Computed values

hydroxylated α-cristobalite SiO$_2$(101) (single silanols, 4.9 OH/nm²), band of the Si-O stretch of OH bonded to Si (mixed with the motion of the slab's own bonds; bend of OH bonded to Si; 7 modes per cell) at the reacting site before the step Hf-O-H* + ZrCl4 → Hf-O-ZrCl3* + HCl (earlier: HfCl4 binds at O-H and loses Cl as HCl, then H2O replaces the grafted group's Cl with OH, releasing HCl (three times)), in-plane cell area of 1.6 nm²; r2SCAN+rVV10 (remark: not checked against measurements); infrared intensity I$_⊥$ (per cell, field perpendicular to the surface plane) 430 km/mol
amorphous InGaZnO4 with 6.9 OH per nm², band of the antisymmetric W-F stretch of F bonded to W (mixed with the W-O stretch of OH bonded to Ga and W; the lower in wavenumber of 2 such; one mode per cell) at the reacting site after the step O-WF5* + H2O → O-WF4(OH)* + HF (earlier: WF6 binds at O-H and loses F as HF), 1.2 nm² cell; rev-vdW-DF2 (remark: such values missed their lab check in r2SCAN+rVV10; one small patch, and a learned potential made the glass; the product may have lower forms); ν̃_harm 457 cm⁻¹